DFT results

At the r²SCAN+rVV10 level, a C atom (in C3H9Si; bonded to 3 H and Si; one of 3 alike) of the adsorbed product of the step O-H* + SiMe3(NMe2) → O-SiMe3* + HNMe2 on non-crystalline HfO2 carrying 6.7 OH per nm² of surface (adsorbed at an areal density of 0.84/nm²) (remark: one small patch, and a learned potential made the glass; the product may have lower forms) shows a bond length C-H of 1.09 Å, a bond length C-Si of 1.88 Å and a height above the adsorbate-free surface's top heavy atom of 0.1 Å. According to r²SCAN+rVV10, a C atom (in C2H5; bonded to 2 H and C, and to 3 Mo of the surface) of reacted GaEt3 (split into C4H10Ga (on Mo) and C2H5 (on Mo)) on bare Mo(110) (coverage 0.89 per nm²) (remark: other products may be lower) has a bond length C-H of 1.12 Å, a bond length C-C of 1.52 Å, a shortest bond length C-Mo (to the surface) of 2.26 Å, a longest bond length C-Mo (to the surface) of 2.48 Å and a height above the adsorbate-free surface's top heavy atom of 1.8 Å.